Q: What does DFT-HSE06 give for a C atom (bonded to 1 H at 1.09 Å and 3 Si at 1.87 to 1.88 Å; bonded to the added H; 3.4 Å into the 4H-SiC from the interface at the C face (000-1) of 4H-SiC) at interstitial H (charge +1; 2.3 Å into the 4H-SiC from the interface at the C face (000-1) of 4H-SiC) in a stack of SiO$_{2}$ (nitrided) on SiC (4H polytype, polar planes) (remark: one small model of the interface)?
A: The ground-state C partial charge from intrinsic atomic orbitals is -0.95 e.